At the level of a collision-limit estimate on CCSD(T)//PBE0-D3(BJ) with Lindemann falloff, the gas-phase reaction Nb(CH3)3Cl2 → Nb(CH3)3Cl + Cl (remark: not checked against measurements) shows a log10 of the upper limit to the rate constant in s⁻¹ at 300 °C in 100 Pa of N2 of -16.1.

At the HSE06 on r2SCAN geometries level, an O atom (bonded to 2 Ga and 1 Zn at 1.81 to 2.05 Å) in amorphous 2:1:3 indium-gallium-zinc oxide (pristine, quenched model 5) (remark: such values missed their lab check; a learned potential made the glass) shows an electric quadrupole coupling constant C_Q of the O-17 nucleus of 4.68 MHz.

According to ωB97X-D3(BJ), the transition state of the gas-phase oxidative addition Ru(chd)(CO)2 + H2S → RuH(chd)(SH)(CO)2 (singlet path; chd: 1,3-cyclohexadiene) has an absolute value of the imaginary frequency of 672 1/cm and a net Hirshfeld charge on the first reactant moiety of 0.17 e.

According to r²SCAN, an H atom (neighbours Zn at 1.59 Å (which has 3 O), Zn at 1.88 Å (4 O); nearest O at 2.56 and 2.62 Å) at an O vacancy holding one H (charge 0; as H on metal; the missing O was bonded to 4 Zn; nearest metals Zn at 1.9 Å, Zn at 1.9 Å, Zn at 2.2 Å, Zn at 2.7 Å and Zn at 2.9 Å) in a-GaZnO (Ga:Zn = 1:5) (remark: not checked against measurements; a learned potential made the glass; it may ionize in a larger cell; this form is never the stable one in HSE06) has an isotropic part of the ¹H hyperfine tensor of 59.4 MHz, a ¹H hyperfine coupling tensor principal component (smallest in magnitude) of 56.0 MHz, a ¹H hyperfine coupling tensor principal component (intermediate in magnitude) of 56.3 MHz and a ¹H A-tensor principal value (largest by absolute value) of 66.0 MHz.

According to HSE06-D3(BJ)//r2SCAN+rVV10, the reaction N-H* + SiMe(OMe)3 → N-SiMe(OMe)2* + MeOH (first ligand exchange) on β-phase Si3N4(0001) at coverages of 6.0 NH2 nm⁻² and 6.0 NH nm⁻² (lateral cell size 1.50 nm²) has a post-reaction slab LUMO (vs. vacuum, any volatile product removed) of -0.69 eV.

According to optB88-vdW//rev-vdW-DF2, the reaction SiH2OC(CH3)(CHC(CH3)(O))* → SiHOC(CH3)(CHC(CH3)(O))* + H* on Ir(100) (remark: not checked against measurements) has an energy of reaction with all species adsorbed separately of -1.06 eV.

At the r2SCAN molecular dynamics level, the recoil ejection of Cl from the surface of H-terminated Si(110) (one H per surface Si) after addition of 4.8 HCl per nm² (kick along the outward normal to the Cl atom, which has 1 Cl-Si bond to the surface and is outermost, 1.25 nm² cell at 0 K, one trajectory after a recoil of 4.766 eV, the departing fragment being the kicked atoms with any ligands that hung on them, less any that have broken away) shows a restoring (binding) force on the ejecting fragment at 10.27 fs of 2.21 eV/Å, a restoring (binding) force on the ejecting fragment at 22.5 fs of 2.60 eV/Å, a restoring (binding) force on the ejecting fragment at 37.9 fs of 2.57 eV/Å, a restoring (binding) force on the ejecting fragment at 62.1 fs of 2.79 eV/Å, a restoring (binding) force on the ejecting fragment at 106.1 fs of 1.69 eV/Å and a restoring (binding) force on the ejecting fragment at 178.22 fs of 0.91 eV/Å.

At the HSE06 level, the (Ga_As–As_Ga) defect complex in GaAs (charge +1, spin 1/2, about Cs symmetry, nucleus: As with 4 Ga at 2.44 to 2.48 Å, 3.98 Å from the atom with the most spin, mean of 2 alike) (remark: probably depends on the cell's size; sensitive to the k-mesh; the isotropic part lacks core polarization; in a test radical the isotropic part was over 25% off the all-electron value) shows a ⁷⁵As isotropic hfcc of 46.0 MHz and an axial hyperfine interaction parameter b for ⁷⁵As (where A∥ = a + 2b) of 27.0 MHz.